{"formula": "hexagonal LaPt3Au2", "sg": "P6/mmm", "xc": "DFT (r2SCAN)", "spectral reflectance R(λ) at 450 nm [%]": 53, "spectral reflectance R(λ) at 550 nm [%]": 59, "spectral reflectance R(λ) at 633 nm [%]": 60, "spectral reflectance R(λ) at 650 nm [%]": 60}
{"formula": "La8Ge3AsTe4", "sg": "R-3m", "xc": "r²SCAN+rVV10", "energy width ΔE of the hyperbolic window [eV]": 0.00, "average imaginary part of the interband relative permittivity (800–2500 nm)": 6.3}